Simulation summary

* Zn-Ta co-doped h-BN-like AlN (8.33% Zn, 4.17% Ta of cation sites), constrained to be planar, stress-free, Al42Zn4Ta2N48 SQS supercell, one configuration: DFT-r2SCAN (remark: not checked against measurements) lattice constant a 3.318 Å, lattice constant c 4.211 Å
* (2×2)-O_fcc/Ir(111) at θ_O = 0.25, Cl atom (bonded to B) of intact adsorbed BCl3, adsorbed at an areal density of 0.98/nm²: r²SCAN+rVV10 (remark: partly dissociated, with a bond stretched by over 18%; a bond of the surface opens) bond length Cl-B 1.77 Å, height above the adsorbate-free surface's top heavy atom 3.4 Å
* the reaction Ti(N(CH3)2)2(C2H4)Cl* → Ti(N(CH3)2)2Cl* + C2H4* on Al-terminated γ-TiAl(110): rev-vdW-DF2 (remark: this method missed its lab check; the program warned about an electronic state) activation barrier from the adsorbed reactant 0.59 eV
* Co substituting for Ni at the Σ3 (112)[1-10] symmetric tilt grain boundary in CsCl-type NiAl, 2.49 solute atoms per nm²: PBEsol + Landauer transport (remark: the same calculation in r2SCAN missed its lab check on pure metals' clean boundaries; the solute hardly binds there; the solute's site lies off the boundary plane; what a magnetic solute adds depends strongly on the functional; the functionals differ on the solute's moment; may not be converged; its magnetic state is unsure) specific resistance added to the clean boundary's 0.074 fΩ m², specific resistance 0.355 fΩ m², mean electron reflection probability 27.1 %, Landauer conductance per area 0.7652 ×10¹⁵ S/m²
* gas-phase In(CH3)3 + Al(C2H5)3 ligand-exchange product complex before dissociation into In(C2H5)(CH3)2 and Al(C2H5)2(CH3), spin multiplicity 1: ωB97X-D3(BJ) entropy at 298 K and 1 bar relative to the separated reactants -214.9 J/(mol K), In-Al distance (additional bond between the two reactants) 2.69 Å, In-Al Mayer bond order (additional bond between the two reactants) 0.15, In-C distance (additional bond between the two reactants) 2.39 Å, In-C Mayer bond order (additional bond between the two reactants) 0.38, C-Al distance (additional bond between the two reactants) 2.12 Å
* the reaction AlCl2I* → AlClI* + Cl* on Al/Sc-terminated Al3Sc(111): rev-vdW-DF2 (remark: this method puts whole depositions too far uphill) reaction energy (each species adsorbed separately) 0.02 eV
* the reaction Mo((CH3)3CN)2(N(CH3)2)* → Mo((CH3)3CN)2* + N(CH3)2* on Si-terminated hexagonal MoSi2(10-11): RPBE//rev-vdW-DF2 (remark: this method puts whole depositions too far uphill) reaction energy (each species adsorbed separately) -0.16 eV
* copper (space group Fm-3m), cleavage along a (111) plane doped with Mg at Cu sites, 1 Mg per 4 primitive in-plane unit cells (planar density 4.52 × 10¹⁴ cm⁻²), electrically neutral cell, fracture plane between layers initially 2.06 Å apart: DFT-r2SCAN (remark: this method missed its lab check) change in the relaxed work of separation per Mg atom (its segregation energy from the crystal to the new surface, negative if it embrittles) -0.66 eV, relative change in the relaxed work of separation (from the pure crystal's) -15.3 %
* C vacancy with 4 N in place of 4 Si beside it near the interface of SiO2 on the polar faces of 4H-SiC, 3.8 Å from the SiO2/4H-SiC(0001) Si-face interface (interface 1), on the 4H-SiC side: DFT-HSE06 (remark: one site in one model; one charge is only metastable; includes a wider rearrangement of the stack; this method missed its lab check) transition level above valence band of 4H-SiC (+4/+3) -0.11 eV
* clean C54-TiSi2(001), surface Ti atom (bonded to 6 Si, and to 2 O of the adsorbate; 0.1 Å above the adsorbate-free surface's top heavy atom) beside intact adsorbed RuO4, adsorbed at an areal density of 0.64/nm²: RPBE ΔSCF on r²SCAN+rVV10 geometries (remark: its lab check passed, but had no case like this; the thin slab distorts; the surface is metastable, as it has a lower form; partly dissociated, with a bond stretched by over 18%; its calibration, in a metal, may not carry over; at best metastable, as a reacted form is lower; a bond of the surface opens) core-level Ti 2p3/2 binding energy (from the Fermi level, calibrated to one measured line) 454.34 eV
* reaction CH3C(O)OOH + Si(SiH3)(OSiH3)3 → CH3COOH + Si(OSiH3)4 in aqueous solution, 1 M undissociated species in pure water, implicit solvent only: PBE0-D3(BJ)/SMD//B3LYP-D4 (remark: checked against only a few measurements) Gibbs energy of reaction at 25 °C -520.8 kJ/mol
* intermediate in the aqueous oxidation of the Si-H bond of Si(OSiH3)(SiH3)2-H (a cluster model of silicon's native oxide) by H2O2, 3 further explicit waters, etchant at 1 mol/L, multistep oxidation; at this point: adduct: ωB97M-V/SMD//B3LYP-D4 Si-H Wiberg bond order (bond to the leaving group) 0.89, intrinsic atomic orbital charge on the central Si 0.69 e, intrinsic atomic orbital charge on the leaving H -0.18 e